Simulation summary

Compound; Symmetry; Case; Method; E_surf [J m⁻²]
Au7Ag6; R-3m; (10-11) surface, 4.6 Å film; PBEsol; 1.0
Ta2NbAsP2; Amm2; (010) surface, 5.0 Å film; r²SCAN; 2.4